## platinum (111) surface, bare before adsorption, with 7.5 × 10¹⁴ H atoms/cm² adsorbed, 0.80 nm² surface cell
r²SCAN+rVV10 results
remark: from a provisional projection; r2SCAN+rVV10's magnetism here may be an artefact
mean H-Pt ICOHP for added H bonded to 1 Pt: -3.85 eV
ICOBI bond index of the H–Pt bonds, averaged over added H with Pt coordination number 1: 0.64